Computed values

tetragonal Ir$_{4}$Mn [I4/m, #87] by HSEsol (remark: not the ground state) => total magnetic moment per atom 0.75 Bohr magnetons per atom
monoclinic MnPtS$_{2}$Se$_{2}$ [P2/m, #10] by LDA (VWN)+U (remark: not the ground state) => total magnetic moment per atom 0.51 Bohr magnetons per atom
Nb2Co7 [C2/m] by DFT-PBEsol => total magnetic moment per atom 0.64 Bohr magnetons per atom
Ag3MnF7, (010) film, about 11 Å thick (on the ordered crystal's own axes), with Na for the outermost Ag by DFT-PBEsol => total magnetic moment per atom 0.27 Bohr magnetons per atom
tetragonal AlMn$_{2}$Mo [P4/mmm, #123] by DFT-r2SCAN (remark: doubtful) => total magnetic moment per atom 1.34 Bohr magnetons per atom
rhombohedral CoGaMo$_{4}$SSe$_{7}$ [R3m, #160] by DFT-HSE06 => total magnetic moment per atom 0.14 Bohr magnetons per atom
WCo2 [Fd-3m] by DFT-r2SCAN => total magnetic moment per atom 1.30 Bohr magnetons per atom
paramontroseite vanadium dioxide(100) surface, 9.3 Å film by WC => total magnetic moment per atom 0.33 Bohr magnetons per atom
orthorhombic AgCrSe$_{3}$Sn(010) surface [Cmcm, #63], 14.4 Å film by DFT-PBEsol => total magnetic moment per atom 0.50 Bohr magnetons per atom
MgMoF6 [C2/m], sheet, 1 layer by vdW-DF-C09 => total magnetic moment per atom 0.25 Bohr magnetons per atom
V2Ti2O7 [P-1], (010) surface, 10.0 Å film by DFT-HSE06 => total magnetic moment per atom 0.36 Bohr magnetons per atom
rhombohedral FeNiPdPt(11-20) surface [R3m, #160], 6.7 Å film by DFT-PBEsol => total magnetic moment per atom 1.10 Bohr magnetons per atom